Computed values

We ran MACE-MPA-0 (machine-learned potential) on a neutral Ni-on-Zn antisite (14-fold site) in PdNiZn5 [P4/mmm] (28-atom cell, from the pure elements) (remark: doubtful: it relaxed to a cell whose proportions differ from the given one's by over 8%) and found that its formation energy is -0.2 eV.